First-principles data

| Compound | Space group | System | Theory | Remark | Result |
|---|---|---|---|---|---|
| RhMg | Pm-3m, no. 221 | on the lattice of RhAl | GGA-PBE | - | near-Fermi-level density of states (DOS, window half-width ≈ 0.2 eV) 0.530 states/eV per atom; average vF 6.764 10⁵ m/s; ħω_p (directional average) 7.469 eV; ⟨ρλ⟩ (orientational average) 7.309 10⁻¹⁶ Ω m² |
| VIn3O6 | R3 | - | GGA-PBEsol | - | formation energy per atom -1.8 eV/atom |
| SnGe | R3m | +1% biaxial strain in the (0001) plane | GFN1-xTB (tight binding) | - | mean atomic volume 29 A^3/atom |
| AuSbS2 | C2/m, no. 12 | at 1 GPa | GGA-PBE | doubtful | average vF 8.150 10⁵ m/s |